First-principles data

(010)-oriented GdCuZn<sub>2</sub> surface (Cmcm) | r2SCAN meta-GGA | adsorption energy of the undissociated CH<sub>4</sub> molecule with the r²SCAN meta-GGA -0.20 eV
(010)-oriented Cs<sub>2</sub>MnTe<sub>2</sub> surface (Ibam) | r2SCAN meta-GGA | adsorption energy of the undissociated CH<sub>4</sub> molecule with the r²SCAN meta-GGA -0.07 eV
stibioclaudetite (SbAsO<sub>3</sub>), (010) face | r2SCAN meta-GGA | adsorption energy of the undissociated CH<sub>4</sub> molecule with the r²SCAN meta-GGA -0.06 eV